Simulation summary

- monoclinic hafnia, O_i-O_i, charge -1, spin 1/2, about C1 symmetry, nucleus: O with 1 O at 1.46 Å and 3 Hf at 2.17 to 2.79 Å, part of the defect, 4.48 Å from the atom with the most spin: r2SCAN on HSE06 geometries (remark: this charge is never the stable one; in a test radical the isotropic part was over 25% off the all-electron value) ¹⁷O A_iso 0.09 MHz, electron–nuclear dipolar coupling constant T for ¹⁷O (A∥ = A_iso + 2T) -0.12 MHz
- low quartz (silica), H_i-F_i, charge -1, spin 1/2, about C1 symmetry, nucleus: O with 2 Si at 1.60 to 1.62 Å, 2.57 Å from the atom with the most spin, the lower in isotropic coupling's size of 2 such: PBEsol on HSE06 geometries (remark: this charge is never the stable one) ¹⁷O A_iso -5.64 MHz, electron–nuclear dipolar coupling constant T for ¹⁷O (A∥ = A_iso + 2T) -2.52 MHz, ¹⁷O quadrupole coupling constant -5.06 MHz, ∫(ρ↑ − ρ↓) dV over the atom's Voronoi cell 0.014 electrons
- hafnon (hafnium silicate), point defect Si_Hf, charge +2, spin 1, about C1 symmetry, nucleus: O with 1 Si at 1.67 Å and 1 Hf at 2.15 Å, 2.85 Å from the atom with the most spin: r2SCAN on HSE06 geometries (remark: a lower, rearranged state exists; in a test radical the isotropic part was over 25% off the all-electron value) ¹⁷O A_iso -40.5 MHz, electron–nuclear dipolar coupling constant T for ¹⁷O (A∥ = A_iso + 2T) -48.8 MHz
- wurtzite zinc oxide, point defect Au_Zn, charge 0, spin 1/2, about Cs symmetry, nucleus: O with 4 Zn at 1.98 Å, 3.23 Å from the atom with the most spin: DFT-HSE06 (remark: rough, as it's sensitive to the k-mesh) ¹⁷O A_iso -5.75 MHz, electron–nuclear dipolar coupling constant T for ¹⁷O (A∥ = A_iso + 2T) -1.35 MHz
- α-aluminum oxide in R-3c, No. 167, H_i-Cl_O, charge +1, spin 1/2, about C1 symmetry, nucleus: O with 4 Al at 1.87 to 1.99 Å and 1 H at 2.00 Å, 2.0 Å from the atom with the most spin: DD-PBE0 on HSE06 geometries (remark: this charge is never the stable one) ¹⁷O A_iso -40.6 MHz, electron–nuclear dipolar coupling constant T for ¹⁷O (A∥ = A_iso + 2T) -10.5 MHz, ¹⁷O quadrupole coupling constant 2.23 MHz, ∫(ρ↑ − ρ↓) dV over the atom's Voronoi cell 0.056 electrons
- IGZO in P2/m, No. 10, point defect Os_Ga, Ga and Zn ordered in rows, charge +2, spin 1/2, about Cs symmetry, nucleus: O with 1 Os at 1.82 Å, 1 Ga at 2.01 Å and 1 Zn at 2.15 Å, 1.82 Å from the atom with the most spin, mean of 2 alike: r2SCAN on HSE06 geometries (remark: in a test radical the isotropic part was over 25% off the all-electron value) ¹⁷O A_iso -15.2 MHz, electron–nuclear dipolar coupling constant T for ¹⁷O (A∥ = A_iso + 2T) -19.0 MHz
- bixbyite indium(III) oxide, point defect V_In, charge -2, spin 1/2, on the In site with 6 O at a mean 2.19 Å, about C1 symmetry, nucleus: O with 3 In at 2.20 to 2.28 Å, with the most spin: DD-PBE0 on HSE06 geometries (remark: this charge is never the stable one) ¹⁷O A_iso -48.4 MHz, electron–nuclear dipolar coupling constant T for ¹⁷O (A∥ = A_iso + 2T) -124 MHz, ¹⁷O quadrupole coupling constant -13.9 MHz, ∫(ρ↑ − ρ↓) dV over the atom's Voronoi cell 0.851 electrons
- rutile (titanium dioxide), point defect Cu_Ti, charge -2, spin 1/2, about C2h symmetry, nucleus: O with 2 Ti at 1.85 to 1.94 Å and 1 Cu at 1.97 Å, 1.97 Å from the atom with the most spin, mean of 2 alike: PBEsol on HSE06 geometries ¹⁷O A_iso -34.5 MHz, electron–nuclear dipolar coupling constant T for ¹⁷O (A∥ = A_iso + 2T) -15.9 MHz, ¹⁷O quadrupole coupling constant 2.25 MHz, ∫(ρ↑ − ρ↓) dV over the atom's Voronoi cell 0.101 electrons